Calculated properties

| compound | space group | case | method | result | experimental value |
|---|---|---|---|---|---|
| Fr4CdP2 | P63/mmc | - | HSE06 | calculated least direct gap 0.98 eV | - |
| BeCN2 | P1 | - | HSE06 | calculated band gap 2.98 eV | - |
| BiTaOF6 | P21 | - | HSE06 | calculated band gap 5.94 eV | - |
| Be3As2 | Pmma | - | r2SCAN | volume 14.9 Å³/atom | - |
| Cs2CdGe4 | Imm2 | gap: own, wavelength: 1550, thickness: 500 | r2SCAN+rVV10 | birefringence at 1550 nm 0.766 | - |
| RhCd | Pm-3m | - | r2SCAN | volume 16.3 Å³/atom | - |
| LaPb2Sn2 | C2/m | - | r2SCAN+rVV10 | net magnetic moment 0.00 μB/atom | - |
| Y2MgCBr4 | P-3m1 | - | rev-vdW-DF2 | density 4.50 g/cm³ | - |
| (AsI3)(PI3) | R3 | - | HSE06 | calculated least direct gap 2.70 eV | - |
| alpha-NaN3 | - | - | r2SCAN | electronic permittivity 2.33; lowest optical vibration 128 cm⁻¹; highest vibration at Γ, with the longitudinal shift 2273 cm⁻¹; polar coupling factor 1/ε∞ − 1/ε0 0.213 | NaN3 (R-3m): electronic permittivity 2.2 |
| TiNb | P4/mmm | - | the learned potential PET-MAD, at its own relaxed structure and not DFT's | volume in a learned potential, at its own relaxed structure 17.51 Å³ per atom; formation energy in a learned potential, at its own relaxed structures 0.084 eV per atom; energy above rivals in a learned potential, at its own relaxed structures 84 meV per atom | - |
| MoB4 | P63/mmc | - | r2SCAN | volume 8.2 Å³/atom | - |